LaRhCuSi2 [I-4m2]; DFT-r2SCAN; electrons per atom (filled shells, La 5d) 2.3; band centre from the Fermi level (filled shells, La 5d) -2.70 eV; electrons per atom (filled shells, La 4f) 0.2; band centre from the Fermi level (filled shells, La 4f) -2.17 eV; electrons per atom (filled shells, Rh 4d) 8.4; band centre from the Fermi level (filled shells, Rh 4d) -2.81 eV
Mg-Au-Al compound Mg8AuAl2 [#71]; DFT-r2SCAN; electrons per atom (filled shells, Au 5d) 9.8; band centre from the Fermi level (filled shells, Au 5d) -5.33 eV; electrons per atom (filled shells, Al 3p) 3.8; band centre from the Fermi level (filled shells, Al 3p) -2.48 eV
C7H15N3O5 [#4]; r2SCAN+rVV10; electrons per atom (filled shells, C 2p) 2.5; band centre from the valence band top (filled shells, C 2p) -5.02 eV; electrons per atom (filled shells, H 1s) 0.6; band centre from the valence band top (filled shells, H 1s) -5.60 eV; electrons per atom (filled shells, O 2p) 4.8; band centre from the valence band top (filled shells, O 2p) -2.60 eV
VCrRuGe [F-43m]; DFT-r2SCAN; electrons per atom (filled shells, Ge 4s) 1.3; band centre from the Fermi level (filled shells, Ge 4s) -10.43 eV; electrons per atom (filled shells, Ge 4p) 3.0; band centre from the Fermi level (filled shells, Ge 4p) -4.80 eV
sodium ytterbium tantalum oxide (NaYb2TaO6) [#31]; DFT-r2SCAN; electrons per atom (filled shells, Yb 5d) 1.2; band centre from the valence band top (filled shells, Yb 5d) -3.10 eV; electrons per atom (filled shells, Yb 4f) 13; band centre from the valence band top (filled shells, Yb 4f) -1.40 eV; electrons per atom (filled shells, Ta 5d) 2.3; band centre from the valence band top (filled shells, Ta 5d) -3.98 eV
LaCdSnH [P4/nmm]; DFT-r2SCAN; electrons per atom (filled shells, Sn 5s) 1.5; band centre from the Fermi level (filled shells, Sn 5s) -7.87 eV; electrons per atom (filled shells, Sn 5p) 3.4; band centre from the Fermi level (filled shells, Sn 5p) -2.71 eV; electrons per atom (filled shells, H 1s) 1.1; band centre from the Fermi level (filled shells, H 1s) -4.77 eV
cesium silver gadolinium bromide (Cs2AgGdBr6) [#225]; r2SCAN+rVV10; electrons per atom (filled shells, Cs 5p) 6.0; band centre from the valence band top (filled shells, Cs 5p) -7.29 eV; electrons per atom (filled shells, Ag 4d) 9.9; band centre from the valence band top (filled shells, Ag 4d) -1.97 eV; electrons per atom (filled shells, Gd 5d) 1.8; electrons per atom (filled shells, Gd 4f) 7.1
wurtz-stannite Cu2FeSiS4; DFT-r2SCAN; electrons per atom (filled shells, Cu 3d) 9.7; band centre from the valence band top (filled shells, Cu 3d) -1.90 eV; electrons per atom (filled shells, Fe 3d) 6.4; band centre from the valence band top (filled shells, Fe 3d) -2.93 eV; electrons per atom (filled shells, Si 3p) 2.2; electrons per atom (filled shells, S 3p) 4.8
β-PbTeO3; DFT-r2SCAN; electrons per atom (filled shells, Pb 6s) 1.8; band centre from the valence band top (filled shells, Pb 6s) -5.20 eV; electrons per atom (filled shells, Pb 6p) 1.0; band centre from the valence band top (filled shells, Pb 6p) -3.00 eV; electrons per atom (filled shells, Te 5s) 1.3; band centre from the valence band top (filled shells, Te 5s) -8.17 eV
Y3Mg3IrCuAu [P-6]; DFT-r2SCAN; electrons per atom (filled shells, Au 5d) 9.6; band centre from the Fermi level (filled shells, Au 5d) -5.14 eV
LaScZn2Al2 [P-3m1]; DFT-r2SCAN; electrons per atom (filled shells, Zn 3d) 9.9; band centre from the Fermi level (filled shells, Zn 3d) -7.41 eV; electrons per atom (filled shells, Al 3p) 2.9; band centre from the Fermi level (filled shells, Al 3p) -2.18 eV
YFeGe [I4/mmm]; DFT-r2SCAN; electrons per atom (filled shells, Ge 4p) 3.3; band centre from the Fermi level (filled shells, Ge 4p) -2.79 eV
radium niobium vanadium oxide (Ra2NbVO6) [#139]; r2SCAN+U; electrons per atom (filled shells, Nb 4d) 2.7; band centre from the valence band top (filled shells, Nb 4d) -4.45 eV; electrons per atom (filled shells, V 3d) 3.1; band centre from the valence band top (filled shells, V 3d) -2.06 eV; electrons per atom (filled shells, O 2p) 5.1; band centre from the valence band top (filled shells, O 2p) -3.13 eV
Mg2BiH [Pnma]; DFT-r2SCAN; electrons per atom (filled shells, Bi 6s) 1.9; band centre from the valence band top (filled shells, Bi 6s) -10.64 eV; electrons per atom (filled shells, Bi 6p) 4.9; band centre from the valence band top (filled shells, Bi 6p) -2.01 eV; electrons per atom (filled shells, H 1s) 1.7; band centre from the valence band top (filled shells, H 1s) -5.03 eV
C12H13ClN2O3 [#4]; r2SCAN+rVV10; electrons per atom (filled shells, C 2p) 2.8; band centre from the valence band top (filled shells, C 2p) -4.39 eV; electrons per atom (filled shells, H 1s) 0.7; band centre from the valence band top (filled shells, H 1s) -4.81 eV; electrons per atom (filled shells, O 2p) 4.2; band centre from the valence band top (filled shells, O 2p) -4.69 eV
yttrium scandium silver carbide (Y2ScAgC) [#123]; DFT-r2SCAN; electrons per atom (filled shells, C 2p) 3.5; band centre from the Fermi level (filled shells, C 2p) -2.15 eV